- sapphire (aluminum oxide), substitutional N on the O site (N_O), charge +2, spin 1/2, about C1 symmetry, nucleus: Al with 5 O at 1.85 to 1.99 Å and 1 N at 1.96 Å, 1.96 Å from the atom with the most spin: DD-PBE0 on HSE06 geometries (remark: the isotropic part lacks core polarization) ²⁷Al Fermi contact coupling A_iso -20.9 MHz, ²⁷Al dipolar hyperfine coupling b (A∥ = a_iso + 2b) 0.52 MHz